revPBE predicts that Hf5SnN6 [No. 12] has an electronic density of states near the Fermi level (within about 0.4 eV) of 0.284 states/eV per atom.
PBE predicts that VZr [Pm-3m] (-1.2% uniaxial strain along [001]) has an electronic density of states near the Fermi level (within about 0.4 eV) of 1.138 states/eV per atom and a largest atomic spin magnetic moment of 2.640 μB.
PBEsol gives Ge8Si7C [No. 8] (under 2 GPa pressure) an electronic density of states near the Fermi level (within about 0.4 eV) of 0.081 states/eV per atom.
r2SCAN predicts that MgCo6P4 [No. 187] (uniaxial strain ∥ [0001]: -1%) has an electronic density of states near the Fermi level (within about 0.4 eV) of 0.547 states/eV per atom, an elastic strain energy of 0.718 meV atom⁻¹ and a uniaxial normal stress (compression negative) of -2.322 GPa.
PBE+U gives an ultrathin sheet of NaF2 (remark: doubtful) an electronic density of states near the Fermi level (within about 0.4 eV) of 0.210 states/eV per atom.
PBE predicts that Ti3Nb2VN6 [Amm2] (+3% biaxial strain in the (001) plane, other dimensions held) has an electronic density of states near the Fermi level (within about 0.4 eV) of 0.505 states/eV per atom, an elastic strain energy of 36.25 meV atom⁻¹ and an average in-plane normal stress (+ tensile, − compressive) of 18.55 GPa.
r2SCAN gives Pt5Ni3Ge2Si6 [No. 6] (uniaxial strain ∥ [100]: +2.25%, transverse dimensions constant) an electronic density of states near the Fermi level (within about 0.4 eV) of 0.292 states/eV per atom.
r2SCAN gives Sn4WS2Se8 [No. 156] an electronic density of states near the Fermi level (within about 0.4 eV) of 0.199 states/eV per atom.
PBE predicts that Cu2SiO4 [No. 141] ((001) biaxial strain, ε = +0.8%) has an electronic density of states near the Fermi level (within about 0.4 eV) of 0.196 states/eV per atom, a spin polarization near the Fermi level of -6.36 %, a largest atomic spin magnetic moment of 0.589 μB, an elastic strain energy of 1.235 meV atom⁻¹ and an average in-plane normal stress (+ tensile, − compressive) of 1.841 GPa.
LDA predicts that Li3Fe3PdO8 [No. 166] ((0001) biaxial strain, ε = +0.8%) has an electronic density of states near the Fermi level (within about 0.4 eV) of 0.630 states/eV per atom, a spin polarization near the Fermi level of -6.44 % and a largest atomic spin magnetic moment of 3.773 μB.
RPBE gives ScTaInC [No. 187] (ordered P-6m2 structure with 0% unlike-atom pairs) an electronic density of states near the Fermi level (within about 0.4 eV) of 0.437 states/eV per atom.
r2SCAN predicts that In [No. 166] has an electronic density of states near the Fermi level (within about 0.4 eV) of 0.414 states/eV per atom.
LAK predicts that ordered Zr0.25Ti0.75Si2 [No. 38] (uniaxial strain ∥ [010]: +1.6%, transverse dimensions constant) has an electronic density of states near the Fermi level (within about 0.4 eV) of 0.268 states/eV per atom.
PBEsol predicts that Pd3Ni4Ge4Si [No. 107] ((001) biaxial strain, ε = -1%) has an electronic density of states near the Fermi level (within about 0.4 eV) of 0.413 states/eV per atom, an elastic strain energy of 2.196 meV atom⁻¹ and an average in-plane normal stress (+ tensile, − compressive) of -2.524 GPa.
LDA gives HfNbSn2Se8 [No. 8] (lattice parameters set to HfNbSn2S8 values) an electronic density of states near the Fermi level (within about 0.4 eV) of 0.304 states/eV per atom.
PBE gives ordered Nb0.5Ta0.5O2 [No. 14] (under 4 GPa pressure) an electronic density of states near the Fermi level (within about 0.4 eV) of 0.730 states/eV per atom.
PBEsol gives ordered NiGe0.5Si0.5 [No. 25] (uniaxial strain ∥ [100]: +3%) an electronic density of states near the Fermi level (within about 0.4 eV) of 0.298 states/eV per atom, an elastic strain energy of 1.092 meV atom⁻¹ and a uniaxial normal stress (compression negative) of 0.527 GPa.
PW91 predicts that ordered Sn0.25Si0.25Ge0.5 [No. 6] (ε_biax = +1.5% in the (100) plane, all other strains zero) has an electronic density of states near the Fermi level (within about 0.4 eV) of 0.065 states/eV per atom.
PBEsol+SOC gives Ru5NiGe3Si3 [Imm2] (+0.8% uniaxial strain along [010]) an electronic density of states near the Fermi level (within about 0.4 eV) of 0.430 states/eV per atom.
r2SCAN predicts that AgS [I41/acd] (remark: doubtful) has an electronic density of states near the Fermi level (within about 0.4 eV) of 0.398 states/eV per atom.
PBE predicts that Nb4Hf4CN7 [No. 38] (under 5 GPa pressure) (remark: doubtful) has an electronic density of states near the Fermi level (within about 0.4 eV) of 0.369 states/eV per atom.
r2SCAN predicts that BePd [No. 221] (lattice parameters set to MnPd values) has an electronic density of states near the Fermi level (within about 0.4 eV) of 0.408 states/eV per atom.
r²SCAN+rVV10 gives Fe3O4 [No. 227] (under 8 GPa pressure) an electronic density of states near the Fermi level (within about 0.4 eV) of 0.388 states/eV per atom, a spin polarization near the Fermi level of -86.53 % and a largest atomic spin magnetic moment of 3.730 μB. In experiments on Fe3O4 (Fd-3m) at ambient pressure, the ordered moment is 3.82 μB (single crystal, for Fe, 298 K, A (tetrahedral) site, 1.2% Ti, room temperature uncertain).
PBE+D3(BJ) gives Ti2VSnSe8 [No. 164] (ε_biax = -3.6% in the (0001) plane, all other strains zero) an electronic density of states near the Fermi level (within about 0.4 eV) of 0.412 states/eV per atom, a spin polarization near the Fermi level of 17.46 %, a largest atomic spin magnetic moment of 0.962 μB, an elastic strain energy of 26.42 meV atom⁻¹ and an average in-plane normal stress (+ tensile, − compressive) of -5.679 GPa.